First-principles data

clean W(110), HfCl4 adsorbed on a full inhibitor layer of (3-aminopropyl)triethoxysilane (bound by APTES → SiC7H18NO2* + C2H5O*; 1.3 per nm²), less one molecule per cell,, 1.48 nm² supercell | optB88-vdW//r²SCAN+rVV10 (remark: not checked against measurements) | molecular ΔE_ads (negative for binding) -2.98 eV
amorphous Al2O3 with 7.2 OH per nm², carrying the product of Mo(MeCp)(CO)2(NO) → Mo(MeCp)(CO)(NO)* + CO, H2 adsorbed, 1.11 nm² supercell | optB88-vdW//r²SCAN+rVV10 (remark: not checked against measurements; one patch of a glass that a learned potential made; the slab has a lower form) | molecular ΔE_ads (negative for binding) -0.15 eV
clean (100) surface of TiN, MoO2Cl2 adsorbed on a full inhibitor layer of methanethiol (bound by MeSH → CH3S* + ½ H2; 6.2 per nm²), less one molecule per cell,, 1.78 nm² supercell | r²SCAN+rVV10 (remark: not checked against measurements) | molecular ΔE_ads (negative for binding) -2.34 eV
clean Rh(111), MoO2Cl2 adsorbed on a full inhibitor layer of aniline (bound by aniline → C6H6N* + ½ H2; 3.0 per nm²), 0.99 nm² supercell | optB88-vdW//r²SCAN+rVV10 (remark: not checked against measurements; its electronic state is in doubt; r2SCAN+rVV10's magnetism here may be an artefact) | molecular ΔE_ads (negative for binding) -1.07 eV
disordered RuO2 layer on Ru(0001), with 3.8 OH per nm² (a model of ruthenium's native oxide), tetrakis(dimethylamido)hafnium adsorbed on a full inhibitor layer of acetylacetone (enol) (bound by Hacac + OH* → C5H7O2* + H2O; 2.5 per nm²), 1.57 nm² cell | r²SCAN+rVV10 (remark: not checked against measurements; its electronic state is in doubt; one patch of a glass that a learned potential made) | molecular ΔE_ads (negative for binding) -1.53 eV
amorphous HfO₂ with 6.7×10¹⁴ OH/cm², tris(methylcyclopentadienyl)yttrium adsorbed, 1.19 nm² supercell | optB88-vdW//r²SCAN+rVV10 (remark: not checked against measurements; crowded by its periodic images; one patch of a glass that a learned potential made) | molecular ΔE_ads (negative for binding) -1.64 eV
clean Mo(110), Mo(CO)6 adsorbed on a full inhibitor layer of acetic acid (bound by AcOH → C2H3O* + O* + ½ H2; 3.9 per nm²), less one molecule per cell,, 1.54 nm² supercell | rev-vdW-DF2//r²SCAN+rVV10 (remark: not checked against measurements) | molecular ΔE_ads (negative for binding) -0.63 eV
Si(100)-(2×1), with one H on each dimer atom, carrying the product of Si-H* + RuCp2 → Si-Ru(C5H5)* + CpH, H2 adsorbed, 1.18 nm² supercell | optB88-vdW//r²SCAN+rVV10 (remark: not checked against measurements) | molecular ΔE_ads (negative for binding) -0.06 eV
clean Co(0001), bis(cyclopentadienyl)cobalt adsorbed on a full inhibitor layer of butanethiol (bound by BuSH → C4H9S* + ½ H2; 6.1 per nm²), less one molecule per cell,, 1.47 nm² supercell | optB88-vdW//r²SCAN+rVV10 (remark: not checked against measurements; its electronic state is in doubt) | molecular ΔE_ads (negative for binding) -0.68 eV
β-Si3N4(0001) with 6.0 OH and 6.0 NH per nm², carrying the product of O-H* + Ru(EtCp)(dmpd) → O-Ru(EtCp)* + Hdmpd, H2 adsorbed, 1.50 nm² supercell | r²SCAN+rVV10 (remark: not checked against measurements; includes a rearrangement of the surface; the reference surface relaxed to a lower form; the slab has a lower form) | molecular ΔE_ads (negative for binding) -0.58 eV
amorphous MoO3 with 4.1 OH per nm² (a model of molybdenum's native oxide), tricarbonyl(trimethylenemethane)ruthenium adsorbed on a full inhibitor layer of pyridine (bound by pyridine → C5H4N* + H*; 2.0 per nm²), 1.46 nm² cell | optB88-vdW//r²SCAN+rVV10 (remark: not checked against measurements; a structure isn't fully relaxed; one patch of a glass that a learned potential made) | molecular ΔE_ads (negative for binding) -1.04 eV
amorphous SiO2 with 4.1 OH per nm², Mo(CO)6 adsorbed on a full inhibitor layer of (dimethylamino)dimethyl(octyl)silane (bound by SiMe2(nOct)(NMe2) + H* → SiC10H23* + C2H7N; 2.8 per nm²), 1.45 nm² cell | optB88-vdW//r²SCAN+rVV10 (remark: not checked against measurements; one patch of a glass that a learned potential made; the slab has a lower form) | molecular ΔE_ads (negative for binding) -0.98 eV
wurtzite ZnO(0001) surface hydroxylated with 5.6 OH/nm² at bridging sites, tricarbonyl(trimethylenemethane)ruthenium adsorbed on a full inhibitor layer of (dimethylamino)trimethylsilane (bound by SiMe3(NMe2) + H* → SiC3H9* + C2H7N; 2.8 per nm²), less one molecule per cell,, 1.44 nm² supercell | r²SCAN+rVV10 (remark: not checked against measurements; the polar slab has an unscreened field) | molecular ΔE_ads (negative for binding) -0.86 eV
clean (110) surface of NiAl, MoOCl4 adsorbed, 0.92 nm² supercell | optB88-vdW//r²SCAN+rVV10 (remark: not checked against measurements) | molecular ΔE_ads (negative for binding) -2.94 eV
pristine cubic TaN(100), distorted, H2O adsorbed on a full inhibitor layer of butylphosphonic acid (bound by BuPO3H2 → PC4H10O3* + ½ H2; 5.2 per nm²), 1.54 nm² supercell | optB88-vdW//r²SCAN+rVV10 (remark: r2SCAN+rVV10 missed its lab check on layers' densities and losses; the ideal slab's distortion is peculiar to this cell; the reference surface relaxed to a lower form) | molecular ΔE_ads (negative for binding) -0.14 eV
bare Ru(0001), bis(ethylcyclopentadienyl)ruthenium adsorbed on a full inhibitor layer of (diethylamino)trimethylsilane (bound by SiMe3(NEt2) → SiC7H18N* + ½ H2; 1.9 per nm²), 1.57 nm² cell | r²SCAN+rVV10 (remark: not checked against measurements) | molecular ΔE_ads (negative for binding) -0.66 eV
Cu2O(100) with 5.6 bridging OH per nm² (a model of copper's native oxide), carrying the product of O-H* + Mo(NtBu)2(NMe2)2 → O-Mo(NtBu)2(NMe2)* + HNMe2, H2 adsorbed, 1.43 nm² cell | rev-vdW-DF2//r²SCAN+rVV10 (remark: not checked against measurements) | molecular ΔE_ads (negative for binding) -0.09 eV
clean Cu(111), RuO4 adsorbed on a full inhibitor layer of butyl(dimethylamino)dimethylsilane (bound by SiMe2(nBu)(NMe2) → SiC8H20N* + ½ H2; 1.3 per nm²), 1.48 nm² supercell | r²SCAN+rVV10 (remark: not checked against measurements) | molecular ΔE_ads (negative for binding) -4.08 eV
bare Pt(111), tetrakis(dimethylamido)hafnium adsorbed on a full inhibitor layer of pyridine (bound by pyridine → C5H4N* + ½ H2; 4.2 per nm²), less one molecule per cell,, 1.67 nm² cell | r²SCAN+rVV10 (remark: not checked against measurements) | molecular ΔE_ads (negative for binding) -0.98 eV
clean Ir(111), tetrakis(dimethylamido)hafnium adsorbed, 1.02 nm² supercell | RPBE//r²SCAN+rVV10 (remark: not checked against measurements) | molecular ΔE_ads (negative for binding) -0.07 eV
NH₂/OH/NH-terminated amorphous Si₂N₂O (1.7, 3.4 and 3.4 groups/nm², respectively), tetrakis(dimethylamido)hafnium adsorbed on a full inhibitor layer of (dimethylamino)trimethylsilane (bound by SiMe3(NMe2) + H* → SiC3H9* + C2H7N; 2.5 per nm²), less one molecule per cell,, 1.18 nm² supercell | ωB97M-V//r²SCAN+rVV10 (remark: not checked against measurements; one patch of a glass that a learned potential made; the slab has a lower form) | molecular ΔE_ads (negative for binding) -0.94 eV
amorphous WO3 with 4.1 OH per nm² (a model of tungsten's native oxide), MoO2Cl2 adsorbed on a full inhibitor layer of trimethoxy(propyl)silane (bound by Si(nPr)(OMe)3 + H* → SiC5H13O2* + CH4O; 2.0 per nm²), less one molecule per cell,, 1.46 nm² cell | HSE06-D3(BJ)//r²SCAN+rVV10 (remark: not checked against measurements; one patch of a glass that a learned potential made) | molecular ΔE_ads (negative for binding) -0.89 eV
bare WC(0001) with an outermost W layer, bis(cyclopentadienyl)ruthenium adsorbed, 0.88 nm² supercell | rev-vdW-DF2//r²SCAN+rVV10 (remark: not checked against measurements; a lower, reacted state exists; the adsorbed molecule has a nearly broken bond) | molecular ΔE_ads (negative for binding) -2.11 eV
w-CoO(0001) with a bridging OH density of 5.7 × 10¹⁴ cm⁻² (Co native oxide model), tetrakis(dimethylamido)hafnium adsorbed on a full inhibitor layer of (dimethylamino)trimethylsilane (bound by SiMe3(NMe2) + H* → SiC3H9* + C2H7N; 2.8 per nm²), 1.40 nm² supercell | r²SCAN+rVV10 (remark: not checked against measurements) | molecular ΔE_ads (negative for binding) -0.59 eV